Crystal; Space group; Case; Theory; Remark; Surface energy per unit area [J m⁻²]
HgZnSSe; P3m1; (11-20) surface, 6.1 Å film; r2SCAN+D4; doubtful: it includes the strain energy of another functional's geometry; 0.3